Within r2SCAN+rVV10, RhTeI (space group No. 12) is found to have a volume of 28 Å³ per atom.

PbHgF4 (space group No. 70) was studied in r2SCAN meta-GGA, where its net magnetic moment μ equals 0.0 μ_B/atom.